When Ca4As2S [I-42d] is calculated with r²SCAN, the elastic constant (C11) is 105 GPa, the elastic constant (C12) is 22.4 GPa, the elastic constant (C13) is 19.9 GPa, the elastic constant (C33) is 91.8 GPa, the elastic constant (C44) is 23.3 GPa and the elastic constant (C66) is 24.8 GPa.
When K2SmP2S7 [C2] is calculated with r²SCAN+rVV10 and r²SCAN, the elastic constant (C46) is 0.7 GPa.
We ran r²SCAN and HSE06 on CaCoOS [#186] and found that its elastic constant (C11) is 140 GPa, its elastic constant (C12) is 59.3 GPa, its elastic constant (C13) is 54.4 GPa, its elastic constant (C33) is 100 GPa and its elastic constant (C44) is 38.9 GPa.
When SrCaZnP₂ [#36] is calculated with r²SCAN, the elastic constant (C11) is 132 GPa, the elastic constant (C12) is 39.0 GPa, the elastic constant (C13) is 29.7 GPa, the elastic constant (C22) is 101 GPa, the elastic constant (C23) is 39.6 GPa and the elastic constant (C33) is 65.9 GPa.
We ran r²SCAN+U and HSE06 on Ca₂VO₄ [#122] and found that its elastic constant (C11) is 111 GPa, its elastic constant (C12) is 63.7 GPa, its elastic constant (C13) is 57.9 GPa, its elastic constant (C33) is 137 GPa, its elastic constant (C44) is 39.5 GPa and its elastic constant (C66) is 25.6 GPa.
When MgCdTe₂ [#8] is calculated with r²SCAN+rVV10 and r²SCAN, the elastic constant (C44) is 16.8 GPa, the elastic constant (C55) is 13.9 GPa, the elastic constant (C66) is 9.9 GPa, the elastic constant (C15) is 1.9 GPa, the elastic constant (C25) is 4.3 GPa and the elastic constant (C35) is -6.2 GPa.
We ran r²SCAN on CuCdAlS₃ [#8] and found that its elastic constant (C44) is 34.2 GPa, its elastic constant (C55) is 31.1 GPa, its elastic constant (C66) is 18.2 GPa, its elastic constant (C15) is -3.5 GPa, its elastic constant (C25) is -8.9 GPa and its elastic constant (C35) is 13.8 GPa.
We ran r²SCAN on ZrTa(PO₄)₃ [#161] and found that its elastic constant (C11) is 217 GPa, its elastic constant (C12) is 110 GPa, its elastic constant (C13) is 89.9 GPa, its elastic constant (C33) is 78.9 GPa, its elastic constant (C44) is 55.3 GPa and its elastic constant (C14) is -14.9 GPa.